Crystal; Symmetry; Case; Method; on-site force constant along the stiffest axis (all other atoms fixed) [eV/Å²]; Self-force constant along the middle principal axis with the rest of the lattice frozen [eV/Å²]; on-site force constant along the softest direction (all other atoms fixed) [eV/Å²]
zinc-blende InP; F-43m; P antisite on the In site, charge 0, C3v symmetry, atom: the defect's P, with 3 P as neighbours; r2SCAN; 11.2; 11.2; 5.76